{"formula": "aluminum nitride", "case": "Pt replacing Al (Pt(Al)), charge +2, spin 1/2, about Cs symmetry, nucleus: N with 3 Al at 1.94 to 1.95 Å and 1 Pt at 1.97 Å, 1.97 Å from the atom with the most spin", "xc": "HSE06 hybrid DFT", "principal ¹⁴N hyperfine value (smallest in size) [MHz]": -2.49, "principal ¹⁴N hyperfine value (middle in size) [MHz]": -4.24, "principal ¹⁴N hyperfine value (largest in size) [MHz]": 9.91, "core-polarization part of the isotropic ¹⁴N hyperfine coupling [MHz]": -3.84}